Computed values

With DFT (PBEsol), we obtain for NiCuZn (Imm2) a volume of 11 Å³ per atom.